Computed values

r2SCAN+rVV10 predicts that the reaction Ru(cymene)(chd) → Ru(cymene)* + chd (Ru(cymene)(chd) = (1,3-cyclohexadiene)(p-cymene)ruthenium) on amorphous HfO2 with 6.7 OH/nm² (1.19 nm² of surface per supercell) (remark: one patch of a glass that a learned potential made) has a length of the new Ru-O bond in the product of 2.02 Å.
r2SCAN+rVV10 gives the reaction O-H* + Ru(EtCp)(dmpd) → O-Ru(EtCp)* + Hdmpd (Ru(EtCp)(dmpd) = (2,4-dimethylpentadienyl)(ethylcyclopentadienyl)ruthenium) on β-Si3N4(0001) with 6.0 OH and 6.0 NH per nm² (1.50 nm² cell) (remark: the slab has a lower form) a length of the new Ru-O bond in the product of 1.91 Å.
r2SCAN+rVV10 gives the reaction Ru(chd)(CO)3 → Ru(chd)(CO)2* + CO (Ru(chd)(CO)3 = tricarbonyl(1,3-cyclohexadiene)ruthenium) on TiN(111) covered by a complete O layer continuing the N sublattice, with H on one third of the O atoms (0.93 nm² of surface per supercell) a length of the new Ru-O bond in the product of 2.35 Å.
r2SCAN+rVV10 gives the reaction O-H* + Ru(EtCp)(NC4H4) → O-Ru(NC4H4)* + EtCpH (Ru(EtCp)(NC4H4) = (ethylcyclopentadienyl)(pyrrolyl)ruthenium) on amorphous TiO2 with 4.1 OH/nm² (1.46 nm² of surface per supercell) (remark: one patch of a glass that a learned potential made; other bonds change too) a length of the new Ru-O bond in the product of 1.94 Å.
r2SCAN+rVV10 gives the reaction Ru(dmbd)(CO)3 → Ru(dmbd)(CO)2* + CO (Ru(dmbd)(CO)3 = tricarbonyl(2,3-dimethylbutadiene)ruthenium) on amorphous Ta2O5 with 4.7 OH/nm² (1.27 nm² of surface per supercell) (remark: one patch of a glass that a learned potential made; other bonds change too; the slab has a lower form) a length of the new Ru-O bond in the product of 2.24 Å.